Computed values

orthorhombic AlGa₃NP₃ (space group Pmm2) / r2SCAN+rVV10 / orientationally averaged effective hole mass (harmonic average): 0.262 m₀
tetragonal Cu₂NaS₄V (space group P4̄2m), [110] axis strained uniaxially by +1.2% / LDA (remark: doubtful) / orientationally averaged effective hole mass (harmonic average): 0.803 m₀
orthorhombic Ag₂S₃Ti (space group Cmc2₁) / r²SCAN / orientationally averaged effective hole mass (harmonic average): 0.700 m₀
trigonal GeInS₃ (space group P3̄1m) / PBEsol+D3(BJ) / orientationally averaged effective hole mass (harmonic average): 0.689 m₀
orthorhombic CsKS (space group Pnma), constrained to the RbKS lattice / GGA-PBEsol (remark: doubtful) / orientationally averaged effective hole mass (harmonic average): 1.364 m₀
monoclinic C₄H₁₀Cl₂N₁₀Zn (space group C2/c), 12 GPa / rVV10 (remark: doubtful) / orientationally averaged effective hole mass (harmonic average): 3.147 m₀
rhombohedral BaO₈P₂Pb₂ (space group R3m) / LDA / orientationally averaged effective hole mass (harmonic average): 2.030 m₀
tetragonal GeMoN₄Na₂ (space group I4̄) / r2SCAN-L / orientationally averaged effective hole mass (harmonic average): 2.045 m₀
Cu2BiSbS2F4 (space group Amm2) / r²SCAN / orientationally averaged effective hole mass (harmonic average): 2.621 m₀ / 50th-percentile optical transition energy: 5.567 eV
orthorhombic F₃PTe (space group Pmn2₁), 8 GPa / AK13 / orientationally averaged effective hole mass (harmonic average): 0.924 m₀
monoclinic MgO₈Te₂Zn (space group P2) / GGA-PBEsol (remark: doubtful) / orientationally averaged effective hole mass (harmonic average): 4.664 m₀
C6H4INO2 (space group P-1), at 1.5 GPa / HSE06+D3 (remark: doubtful: two programs disagree under rVV10) / orientationally averaged effective hole mass (harmonic average): 1.371 m₀
orthorhombic CaMgO₆Ti₂ (space group Pmn2₁) / r²SCAN / orientationally averaged effective hole mass (harmonic average): 0.869 m₀
monoclinic C₈H₂Cl₄O₄ (space group C2/m), 3 GPa / r2SCAN+rVV10 (remark: doubtful) / orientationally averaged effective hole mass (harmonic average): 3.597 m₀
MgI2, sheet / WC / orientationally averaged effective hole mass (harmonic average): 0.612 m₀
LiZnCdGaSe4 (space group I-4), +2.25% biaxial strain in the (110) plane / mTASK / orientationally averaged effective hole mass (harmonic average): 0.502 m₀